Simulation summary

calcium pyroborate(10-3) surface (space group No. 14), terminated by O (out of CaBO$_4$), with CaBO, CaBO$_3$ (out of CaBO$_4$) and CaBO$_4$ beneath, from the bulk band edges by HSE => E$_{vac}$ − E$_{CBM}$ 0.35 eV
orthorhombic barium pyrophosphate(011) surface, terminated by half a layer of Ba, with O beneath by r²SCAN => shift of the outer Ba atoms toward the vacuum, relative to the slab midplane -0.40 Å
Hf (space group P6/mmm), dilute Ge solute by r²SCAN (remark: it replaces Hf) => solution energy relative to the elemental solute -0.78 eV, change in volume on solute incorporation -5.0 Å³ per solute atom
manganese(III) hydrogen pyrophosphate(001) surface (space group No. 14), Mn-terminated, with HO$_4$ beneath, from the bulk band edges by r2SCAN+U => valence band maximum below the vacuum level 8.06 eV